Calculated properties

pseudobrookite magnesium dititanate(001) surface, 15.0 Å slab by WC => VBM depth below vacuum 5.92 eV